Computed values

r²SCAN predicts that a free-standing 0.99 nm thick (110) film of CuAl₂ in I4/mcm, tetragonal (ordered chlorine adsorption at 4.9 atoms/nm² on the upper face of a slab of 9 atomic planes, each side ending in Al initially 1.35 Å from the Al plane beneath) has an adsorption height of Cl relative to the highest film atom of 1.80 Å and a minimum distance between adsorbed Cl and its nearest Al neighbor of 2.34 Å.